r²SCAN run on TlFe2S2 (space group Cmcm) finished: density = 6.43 g/cm³, energy above competing phases = 18 meV/atom, cohesive energy = 3.94 eV/atom
r²SCAN run on Sc2Ti2Fe2P3 (space group Amm2) finished: density = 4.98 g/cm³, energy above competing phases = 110 meV/atom, cohesive energy = 5.14 eV/atom, states at Fermi level = 0.47 per eV per atom